Computed values

According to PBEsol, β-NaFeO2-type LiInSe₂ (-2% equibiaxial strain in (010)) has a directionally averaged hole effective mass (harmonic mean) of 0.467 m_0, a total energy per atom referenced to zero strain of 3.427 meV/atom and a half-trace of the in-plane stress tensor (compression negative) of -0.979 GPa. At the LDA level, TiWO₂ (P6̄) (remark: doubtful: it includes the strain energy of another functional's geometry) shows a formation enthalpy of -1.7 eV per atom. According to optB86b-vdW, Fe₃CoPt₃Ni₅ (Pmm2) has a formation enthalpy of -0.1 eV per atom. According to PBE+D3(BJ), HfSnS2Se2 (P3m1) (-1.2% biaxial strain in the (0001) plane) has a lattice parameter a of 3.659 Å, a cell length c of 11.95 Å, a theoretical density of 6.221 g/cm³, an average nearest-neighbour interatomic distance of 2.598 Å, a minimum first-shell distance around S of 2.538 Å and a longest S–neighbour distance in the first coordination sphere of 2.583 Å. At the HSE06 level, SrCa₃Hg₂Sn₂ (P4̄m2) (+3% axial strain in the [001] direction) (remark: doubtful: the step to a band edge, which was taken from another method's bands, may not hold here) shows a theoretical VBM–CBM gap of 0.3 eV. At the PBE+D3(BJ) level, AlPS₄ (P4̄2c) (+2.4% equibiaxial strain in (001)) (remark: without LO-TO splitting) shows an ω_max(Γ) of 571 cm⁻¹. According to PBE, Hf₉Re₄Co (P6₃/mmc) has a highest spin magnetic moment among all atomic sites of 0.000 Bohr magnetons. According to PBE, NiAs-type CrTe (ferromagnetic) (remark: doubtful) has an electronic DOS in a window of about ±0.4 eV centered on the Fermi energy of 0.568 states/eV per atom and a near-E_F spin polarization of 51.35 %. According to MACE-MPA-0 (machine-learned potential), MgY₂O₄ (I4/mmm) (remark: without LO-TO splitting) has an ω_max(Γ) of 808 cm⁻¹. According to PBEsol, Ge₃Si₃N₈ (Pm) ((001) in-plane biaxial strain of +1.5%, no out-of-plane cell relaxation) has a directionally averaged hole effective mass (harmonic mean) of 1.204 m_0, a total energy per atom referenced to zero strain of 7.610 meV/atom and a half-trace of the in-plane stress tensor (compression negative) of 7.170 GPa. At the PBEsol level, alpha-Ga₂O₃ shows a formation enthalpy of -2.0 eV per atom. In the lab, Ga2O3 (monoclinic, C2/m) shows a formation enthalpy of -1089.1 kJ/mol (298 K). According to r2SCAN, A15 V₃Ga (under +3.38% shear between [110] and [001]) has an electronic DOS in a window of about ±0.2 eV centered on the Fermi energy of 1.637 states/eV per atom, a total energy per atom referenced to zero strain of 0.544 meV/atom and a shearing stress (τ) of 0.550 GPa. At the PBEsol level, Mg₂Zn₃O₅ (R3m) (+1.6% equibiaxial strain in (0001)) shows a V/N of 12 Å^3/atom. At the LDA level, VN (P6₃/mmc) (at a pressure of 9 GPa) shows a DOS at the Fermi level of 0.485 states/eV per atom. At the PET-OMat-S (machine-learned potential) level, Ni₄AgCuSn₂ (R3̄m) (+0.8% equibiaxial strain in (0001)) shows a total energy per atom referenced to zero strain of 1.482 meV/atom and a half-trace of the in-plane stress tensor (compression negative) of 2.096 GPa. At the SevenNet-0 (machine-learned potential) level, CoCuSn₂ (Pnnm) shows a lowest q = 0 optical phonon frequency ν_opt (minus sign if imaginary) of 47.43 cm⁻¹. According to PBE, Sr₃Zr₃In₂N₂ (P4̄m2) (-2.4% equibiaxial strain in (001)) has an electronic DOS in a window of about ±0.2 eV centered on the Fermi energy of 0.520 states/eV per atom. At the PBE level, PtNiSi2 (Pmn21) (+3.38% shear strain between [010] and [100]) shows a theoretical VBM–CBM gap of 0.0 eV. At the PBEsol level, TiTa2NbN4 (P2/m) (at 3 GPa) shows an electronic DOS in a window of about ±0.2 eV centered on the Fermi energy of 0.426 states/eV per atom. According to PBEsol0, Hg₅STe₄ (Cm) (lattice fixed to that of Cd₅STe₄) has a theoretical minimum direct band gap of 0.596 eV. At the SevenNet-l3i5+D3(BJ) (machine-learned potential) level, Gd₂O₂Se (P3̄m1) (uniaxially strained by +1.5% along [0001], zero transverse strain) shows a lowest q = 0 optical phonon frequency ν_opt (minus sign if imaginary) of 93.64 cm⁻¹. At the PBE0 level, HfTiO₄ (Pmmm) (-1.5% axial strain in the [010] direction) shows a theoretical VBM–CBM gap of 4.2 eV. Experiment gives HfTiO4 (orthorhombic, Pbcn) an optical gap of 3.42 eV (film, annealed, indirect allowed transition, XPS Hf:Ti 0.38:0.62, optical absorption). At the rSCAN level, Lu2O2Se (P-3m1) shows a theoretical minimum direct band gap of 2.594 eV. According to PBEsol, W₃Cu₂Al₄ (C222) has a lattice parameter a of 4.742 Å, a lattice constant b of 8.063 Å, a cell length c of 6.775 Å, a theoretical density of 10.08 g/cm³ and an average nearest-neighbour interatomic distance of 2.588 Å.